Simulation summary

Calculations on Hf2Zr8ZnSb5 [I422] with r2SCAN meta-GGA yield a shear modulus of 58 GPa and a Young's modulus of 151 GPa.
Calculations on SrMg16Al12 [I-43m] with r2SCAN meta-GGA yield a shear modulus of 27 GPa and a Young's modulus of 68 GPa.
Calculations on InAsTe₂ [R-3m, rhombohedral] with r2SCAN+rVV10 yield a shear modulus of 26 GPa and a Young's modulus of 65 GPa.
With r2SCAN meta-GGA, we obtain for Ca₃Ga₄O₉ [Cmm2, orthorhombic] a shear modulus of 44 GPa and a Young's modulus of 115 GPa.
Calculations on Hf₄Mn₂In₅ [Pbam, orthorhombic] with r2SCAN meta-GGA yield a shear modulus of 56 GPa and a Young's modulus of 140 GPa.
Calculations on Ca₃Cu₄ [Cmcm, orthorhombic] with r2SCAN meta-GGA yield a shear modulus of 21 GPa and a Young's modulus of 57 GPa.
With r2SCAN meta-GGA, we obtain for Zr₂AlC MAX phase [P6₃/mmc, hexagonal] a shear modulus of 98 GPa and a Young's modulus of 235 GPa.
With r2SCAN meta-GGA, we obtain for FeCu3Si8P12 [P1] a shear modulus of 64 GPa and a Young's modulus of 159 GPa.
With r2SCAN+rVV10, we obtain for ScNi₂Al [Fm-3m, cubic] a shear modulus of 70 GPa and a Young's modulus of 181 GPa.
With r2SCAN meta-GGA, we obtain for SrTa₂Sb₂O₉ [Fmm2, orthorhombic] a shear modulus of 66 GPa and a Young's modulus of 161 GPa.
Calculations on Mg₃As₂ [Ia-3, cubic] with r2SCAN+rVV10 yield a shear modulus of 31 GPa and a Young's modulus of 77 GPa.
With r2SCAN meta-GGA, we obtain for Zn₇Ru(O₂)₈ [R-3, rhombohedral] a shear modulus of 75 GPa and a Young's modulus of 196 GPa.
With r2SCAN meta-GGA, we obtain for FeNi₄ [I4/m, tetragonal] a shear modulus of 94 GPa and a Young's modulus of 245 GPa.
With r2SCAN meta-GGA, we obtain for Na₆UMo₄O₁₈ [P-1, triclinic] a shear modulus of 13 GPa and a Young's modulus of 33 GPa.
With r2SCAN meta-GGA, we obtain for Y4TeS3 [P63/mmc] a shear modulus of 46 GPa and a Young's modulus of 118 GPa.
With r2SCAN+rVV10, we obtain for Ag₃InF₇ [C2/c, monoclinic] a shear modulus of 9 GPa and a Young's modulus of 26 GPa.
Calculations on Rh₂ZnGe [Fm-3m, cubic] with r2SCAN meta-GGA yield a shear modulus of 66 GPa and a Young's modulus of 180 GPa.
With r2SCAN+rVV10, we obtain for Cs4ZrTe4 [C2/c] a shear modulus of 4 GPa and a Young's modulus of 10 GPa.
With DFT (PBEsol), we obtain for La₂Pt₄B [P2₁/m, monoclinic] a shear modulus of 29 GPa and a Young's modulus of 80 GPa.
With r2SCAN meta-GGA, we obtain for Sc₉Ga₃O₂ [P-3m1, trigonal] a shear modulus of 59 GPa and a Young's modulus of 146 GPa.
Calculations on Mo₂O₃ [R-3c, rhombohedral] with r2SCAN+U yield a shear modulus of 59 GPa and a Young's modulus of 161 GPa.
With r2SCAN meta-GGA, we obtain for NdTm3S6 [P21/m] a shear modulus of 39 GPa and a Young's modulus of 102 GPa.
With r2SCAN meta-GGA, we obtain for GdBrF₂ [P2₁/m, monoclinic] a shear modulus of 29 GPa and a Young's modulus of 75 GPa.
Calculations on SbTe₂Se₆ [P-1, triclinic] with r2SCAN+rVV10 yield a shear modulus of 6 GPa and a Young's modulus of 15 GPa.
With r2SCAN+rVV10, we obtain for TlAl₇Si₁₆O₄₀(O₂)₄ [P1, triclinic] a shear modulus of 35 GPa and a Young's modulus of 89 GPa.
Calculations on In₇NbSe₂₀ [P1, triclinic] with r2SCAN+rVV10 yield a shear modulus of 11 GPa and a Young's modulus of 27 GPa.
With r2SCAN+rVV10, we obtain for AgS₂ [P2₁/c, monoclinic] a shear modulus of 11 GPa and a Young's modulus of 29 GPa.
With r2SCAN+rVV10, we obtain for Zr4TaN4 [I4/m] a shear modulus of 146 GPa and a Young's modulus of 366 GPa.
Calculations on Sr₂Pd₃ [P6₃/mmc, hexagonal] with r2SCAN meta-GGA yield a shear modulus of 18 GPa and a Young's modulus of 50 GPa.
With r2SCAN+rVV10, we obtain for AgAuTe4 [P2/c] a shear modulus of 21 GPa and a Young's modulus of 52 GPa.
With r2SCAN+U, we obtain for Ni₇CoTa₁₆O₄₈ [C2/m, monoclinic] a shear modulus of 94 GPa and a Young's modulus of 246 GPa.
With r2SCAN+rVV10, we obtain for MnGeI₄ [C2/m, monoclinic] a shear modulus of 11 GPa and a Young's modulus of 27 GPa.